In7GaSe5S3 (Pm) was studied in r2SCAN+rVV10, where its mean electron effective mass equals 0.15 electron masses. Within r2SCAN, TaLuN₂O (Fmmm) (remark: doubtful) is found to have a mean electron effective mass of 0.44 electron masses.